At the PBE level, Ga4Al3As7 (Cm) (Cm order with 43% unlike pairs) shows an E − E(Cm order, 48% unlike pairs) of -0.164 meV atom⁻¹.